Calculated properties

rVV10 gives a nanosheet of Si2Te3 (disilicon tritelluride) (#162) (3 monolayers) a cleaving energy of 0.43 J m-2.
rVV10 gives a nanosheet of 2H-niobium ditelluride (#194) (3 monolayers) a cleaving energy of 0.57 J m-2.
PET-OMat-S+D3(BJ) (machine-learned potential) gives a nanosheet of BiSbS2I2 (#31) (1L) a cleaving energy of 0.43 J m-2.
DFT-LDA gives a nanosheet of Ge2Bi2Se5 (#164) (2 monolayers) a cleaving energy of 0.35 J m-2.
rVV10 gives a sheet of Ta2W2S7Se (Cm) (2 layers) a cleaving energy of 0.49 J m-2.
PET-OMat-S+D3(BJ) (machine-learned potential) predicts that a sheet of GaS (C2/m) (2 layers) has a cleaving energy of 0.29 J m-2.
rVV10 gives a sheet of Hf3TiS2Se6 (C2/m) (2 layers) a cleaving energy of 0.40 J m-2.
r2SCAN+D3(BJ) predicts that a nanosheet of In5Ga3Te4Se4 (#8) (2 monolayers) has a cleaving energy of 0.32 J m-2.
rVV10 gives a nanosheet of TiS2 (titanium(IV) sulfide) (#12) (4 monolayers) a cleaving energy of 0.46 J m-2.
rVV10 predicts that a nanosheet of AgC4N3 (silver tricyanomethanide) (#46) (2 monolayers) has a cleaving energy of 0.32 J m-2.
rev-vdW-DF2 gives a nanosheet of AlGeTe3 (#36) (1L) a cleaving energy of 0.29 J m-2.
r2SCAN+D3(BJ) gives a nanosheet of Pt3TeS5 (#8) (1L) a cleaving energy of 0.43 J m-2.
rVV10 gives a sheet of Sb3AsSe6 (P21/m) (1 layer) a cleaving energy of 0.64 J m-2.
rev-vdW-DF2 predicts that a nanosheet of ZrSnS4 (#15) (2 monolayers) has a cleaving energy of 0.30 J m-2.
rVV10 predicts that a nanosheet of In2PbF4 (#139) (3 monolayers) has a cleaving energy of 0.46 J m-2.
r2SCAN+D3(BJ) gives a sheet of α-SnO (P4/nmm) (2 layers) a cleaving energy of 0.49 J m-2.